r2SCAN run on a-InGaZnO (In:Ga:Zn = 1:3:6), Ga atom (with a share of the trapped electrons; neighbours O at 1.84, 1.85 and 2.02 Å; nearest metal Ga at 2.51 Å; 1.67 Å from the defect) at an O vacancy (charge 0; the missing O was bonded to 1 In, 2 Ga and 1 Zn; nearest metals Ga at 1.7 Å, Ga at 1.7 Å, Zn at 1.8 Å, In at 2.7 Å and Ga at 3.2 Å) (remark: such values missed their lab check; a learned potential made the glass) finished: ⁷¹Ga quadrupole coupling constant (C_Q) = 29.7 MHz, ηQ = 0.25